Calculations on Na₃Cr₂ZrTe₆ (C2/m, #12) with r²SCAN+rVV10 yield a Drude plasma frequency of 1.07 eV, a root-mean-square Fermi velocity of 1.66 ×10⁵ m/s, a bulk resistivity × electron mean free path of 77.8 ×10⁻¹⁶ Ω m², a lowest plasma frequency ω_p of 0.74 eV, a largest intraband plasma frequency of 1.22 eV and a resistivity scaling figure of merit ρλ for the best axis of 63.7 ×10⁻¹⁶ Ω m². With DFT (r2SCAN), we obtain for LiSmSn (P63mc) a Drude plasma frequency of 1.65 eV, a root-mean-square Fermi velocity of 3.69 ×10⁵ m/s, a bulk resistivity × electron mean free path of 71.8 ×10⁻¹⁶ Ω m², a lowest plasma frequency ω_p of 1.47 eV, a largest intraband plasma frequency of 1.74 eV and a resistivity scaling figure of merit ρλ for the best axis of 67.7 ×10⁻¹⁶ Ω m². With DFT (r2SCAN), we obtain for Fe₅Co₆Ir (Cmmm, #65) a Drude plasma frequency of 4.81 eV, a root-mean-square Fermi velocity of 4.46 ×10⁵ m/s, a bulk resistivity × electron mean free path of 12.4 ×10⁻¹⁶ Ω m², a lowest plasma frequency ω_p of 3.86 eV, a largest intraband plasma frequency of 5.53 eV and a resistivity scaling figure of merit ρλ for the best axis of 9.75 ×10⁻¹⁶ Ω m². Calculations on La3Ni2In7 (Cmmm) with DFT (r2SCAN) yield a Drude plasma frequency of 3.34 eV, a root-mean-square Fermi velocity of 4.35 ×10⁵ m/s, a bulk resistivity × electron mean free path of 20.1 ×10⁻¹⁶ Ω m², a lowest plasma frequency ω_p of 1.93 eV, a largest intraband plasma frequency of 3.89 eV and a resistivity scaling figure of merit ρλ for the best axis of 15.0 ×10⁻¹⁶ Ω m². Calculations on Sr2Rh4PtB4 (Fmmm) with DFT (r2SCAN) yield a Drude plasma frequency of 2.33 eV, a root-mean-square Fermi velocity of 5.69 ×10⁵ m/s, a bulk resistivity × electron mean free path of 54.1 ×10⁻¹⁶ Ω m², a lowest plasma frequency ω_p of 1.77 eV, a largest intraband plasma frequency of 2.61 eV and a resistivity scaling figure of merit ρλ for the best axis of 43.5 ×10⁻¹⁶ Ω m². With DFT (r2SCAN), we obtain for Y₂Ru₂Sn (C2/c, #15) a Drude plasma frequency of 2.06 eV, a root-mean-square Fermi velocity of 3.66 ×10⁵ m/s, a bulk resistivity × electron mean free path of 45.1 ×10⁻¹⁶ Ω m², a lowest plasma frequency ω_p of 1.72 eV, a largest intraband plasma frequency of 2.20 eV and a resistivity scaling figure of merit ρλ for the best axis of 37.6 ×10⁻¹⁶ Ω m². With DFT (r2SCAN), we obtain for CaSc2In2 (P4/mbm) a Drude plasma frequency of 2.78 eV, a root-mean-square Fermi velocity of 3.75 ×10⁵ m/s, a bulk resistivity × electron mean free path of 25.8 ×10⁻¹⁶ Ω m², a lowest plasma frequency ω_p of 2.27 eV, a largest intraband plasma frequency of 3.59 eV and a resistivity scaling figure of merit ρλ for the best axis of 17.0 ×10⁻¹⁶ Ω m². Calculations on HfZr₂Sb₃ (Cmcm, #63) with DFT (r2SCAN) yield a Drude plasma frequency of 2.06 eV, a root-mean-square Fermi velocity of 2.44 ×10⁵ m/s, a bulk resistivity × electron mean free path of 30.3 ×10⁻¹⁶ Ω m², a lowest plasma frequency ω_p of 1.92 eV, a largest intraband plasma frequency of 2.13 eV and a resistivity scaling figure of merit ρλ for the best axis of 27.6 ×10⁻¹⁶ Ω m². With DFT (r2SCAN), we obtain for LaY₅Se₆ (C2/m, #12) a Drude plasma frequency of 5.36 eV, a root-mean-square Fermi velocity of 7.16 ×10⁵ m/s, a bulk resistivity × electron mean free path of 13.0 ×10⁻¹⁶ Ω m², a lowest plasma frequency ω_p of 5.21 eV, a largest intraband plasma frequency of 5.52 eV and a resistivity scaling figure of merit ρλ for the best axis of 12.5 ×10⁻¹⁶ Ω m². Calculations on ScFePt₆ (P4/mmm, #123) with DFT (r2SCAN) yield a Drude plasma frequency of 4.46 eV, a root-mean-square Fermi velocity of 4.28 ×10⁵ m/s, a bulk resistivity × electron mean free path of 11.8 ×10⁻¹⁶ Ω m², a lowest plasma frequency ω_p of 3.94 eV, a largest intraband plasma frequency of 4.69 eV and a resistivity scaling figure of merit ρλ for the best axis of 10.9 ×10⁻¹⁶ Ω m². Calculations on Ti₃Ni₂Pd₂As₄ (Pm, #6) with DFT (r2SCAN) yield a Drude plasma frequency of 0.88 eV, a root-mean-square Fermi velocity of 1.64 ×10⁵ m/s, a bulk resistivity × electron mean free path of 111 ×10⁻¹⁶ Ω m², a lowest plasma frequency ω_p of 0.68 eV, a largest intraband plasma frequency of 1.02 eV and a resistivity scaling figure of merit ρλ for the best axis of 81.0 ×10⁻¹⁶ Ω m². With DFT (r2SCAN), we obtain for Y4Ni4In (C2/m) a Drude plasma frequency of 3.09 eV, a root-mean-square Fermi velocity of 3.16 ×10⁵ m/s, a bulk resistivity × electron mean free path of 17.4 ×10⁻¹⁶ Ω m², a lowest plasma frequency ω_p of 2.33 eV, a largest intraband plasma frequency of 3.86 eV and a resistivity scaling figure of merit ρλ for the best axis of 11.9 ×10⁻¹⁶ Ω m².